{"compound": "product complex of the gas-phase silylation Mo(CH2CHCH2)Cp(CO)2 + SiHCl3 → Mo(SiCl3)Cp(CO)2 + CH3CHCH2", "system": "spin-zero state", "method": "ωB97X-D3(BJ)", "scissile Mo–C bond distance [Å]": 2.32, "Mo-C MBO (bond broken on reaction)": 1.26, "scissile H–Si bond distance [Å]": 5.56, "H-Si MBO (bond broken on reaction)": 0.00, "r(Mo–Si) for the bond made in the reaction [Å]": 2.48, "Mayer bond order for the molybdenum–silicon bond established in the course of the reaction": 0.84}